Within HSE06 on r²SCAN geometries, an O atom (bonded to 1 In and 3 Zn; 2.92 Å from the defect) at an O vacancy holding one H (charge -1; as H on metal; the missing O was bonded to 3 In; nearest metals In at 1.9 Å, In at 1.9 Å, In at 2.0 Å, Zn at 2.9 Å and Ga at 3.5 Å) in InGaZnO4 (amorphous, quench rate = 3 K/ps) (remark: such values missed their lab check; a learned potential made the glass; metals trap two of the electrons, and in HSE06 such forms are almost never as stable as charge +1; includes a lasting rearrangement of the glass) is found to have a quadrupole coupling C_Q of ¹⁷O of -2.36 MHz.